3C-carborundum, Fe-for-Si substitution (FeSi), 3C polytype, charge 0, spin 2, about C3v symmetry, nucleus: C with 4 Si at 1.88 to 1.89 Å, 4.76 Å from the atom with the most spin, mean of 6 alike
functional: DD-PBE0 on HSE06 geometries
remark: may be spin-contaminated
carbon-13 contact hyperfine coupling: 2.82 MHz
axial component b of the carbon-13 hyperfine tensor (A∥ = a + 2b): 0.56 MHz
Voronoi atomic spin population ρ: 0.016 electrons

C (carbon) in Fd-3m, no. 227, substitutional Cr dopant (CrC), charge 0, spin 1, about Td symmetry, nucleus: C with 4 C at 1.52 to 1.55 Å, 3.92 Å from the atom with the most spin, mean of 12 alike
functional: PBEsol on HSE06 geometries
carbon-13 contact hyperfine coupling: -0.02 MHz
axial component b of the carbon-13 hyperfine tensor (A∥ = a + 2b): 0.29 MHz
Voronoi atomic spin population ρ: 0.000 electrons